Calculated properties

Q: What does r²SCAN ΔSCF on r²SCAN+rVV10 geometries give for a surface Ni atom (bonded to 6 Si, and to Hf of the adsorbate; 1.4 Å below the adsorbate-free surface's top heavy atom; one of 2 alike) beside intact adsorbed HfI4 on clean NiSi(010) (Pnma setting, b the shortest axis) (surface concentration Γ = 0.89 nm⁻²) (remark: its lab check passed, but had no case like this; the thin slab distorts; the surface is metastable, as it has a lower form; partly dissociated, with a bond stretched by over 18%; its calibration, in a metal, may not carry over; at best metastable, as a reacted form is lower)?
A: The Ni 2p3/2 core-level binding energy (CLBE, Fermi-level reference, aligned to one measured peak) is 853.33 eV.